Computed values

r2SCAN+rVV10 gives the reaction O-H* + O-GaCl2* → (O)2GaCl* + HCl (later ligand exchange; following O-H* + GaCl3 → O-GaCl2* + HCl; the grafted Ga is bonded to one O and one OH of the surface) on OH-terminated amorphous SiO₂ (4.1 OH nm⁻²) (1.45 nm² supercell) (remark: one patch of a glass that a learned potential made) an energy of the slab's highest occupied state with respect to vacuum prior to reaction of -8.29 eV, a pre-reaction slab LUMO (vs. vacuum) of -2.38 eV and a transition-state shift in the cell's outward dipole with respect to the surface before the reaction step of 0.29 e Å.

r2SCAN+rVV10 predicts that the reaction N-H* + Cu(hfac)(vtms) → N-Cu(vtms)* + Hhfac (first ligand exchange; vtms = vinyltrimethylsilane) on β-Si3N4(0001) with 6.0 NH2 and 6.0 NH per nm² (1.50 nm² cell) has an energy of the slab's highest occupied state with respect to vacuum prior to reaction of -4.24 eV, a pre-reaction slab LUMO (vs. vacuum) of -0.54 eV, a highest occupied orbital energy E_HOMO of the reacted slab (vacuum level at zero, any gaseous product desorbed) of -4.11 eV and a vacuum-referenced LUMO level of the slab after the step and desorption of any gaseous product of -1.90 eV.